| Crystal | System | Functional | Remark | F 1s XPS peak position on a binding-energy scale zeroed at the adsorbate-free surface's vacuum level and calibrated with one measured line [eV] |
|---|---|---|---|---|
| (2×1)-reconstructed Si(100) surface with each dimer atom capped by one F | surface F atom (bonded to Al of the adsorbate; 1.2 Å below the adsorbate-free surface's top heavy atom) beside reacted AlMe2(OiPr) (turned into C5H13AlFO (with F from the slab, on Si)), adsorbed at an areal density of 0.85/nm² | HSE06 ΔSCF on r2SCAN+rVV10 geometries | its lab check passed, but had no case like this; other products may be lower | 690.45 |
| amorphous Al2O3 with 7.2 F per nm² | F atom (bonded to Si, and to Al of the surface; F-Si 1.73 Å, F-surface Al 1.98 Å) of intact adsorbed SiF4, coverage 0.90 per nm² | PBEsol ΔSCF on r2SCAN+rVV10 geometries | its lab check passed, but had no case like this; one small patch, and a learned potential made the glass; the surface is metastable, as it has a lower form; at best metastable, as a reacted form is lower; a bond of the surface opens | 693.27 |
| hydroxylated monoclinic HfO2(-111), with 2.3 terminal OH and 2.3 bridging OH per nm² | F atom (bonded to Hf of the surface; accepting an H bond from O; one of 2 alike) of reacted F2 (split into 2 × F (on Hf)), coverage 0.76 per nm² | r2SCAN ΔSCF on r2SCAN+rVV10 geometries | its lab check passed, but had no case like this; other products may be lower | 689.19 |
| (-111)-oriented monoclinic ZrO2 after surface hydroxylation (4.5 × 10¹⁴ OH/cm² in bridging sites) | F atom (bonded to Zr of the surface; accepting an H bond from O; one of 2 alike) of reacted ClF3 (split into ClF (on O) and 2 × F (on Zr)), adsorbed at an areal density of 0.75/nm² | r2SCAN ΔSCF on r2SCAN+rVV10 geometries | its lab check passed, but had no case like this; other products may be lower | 688.59 |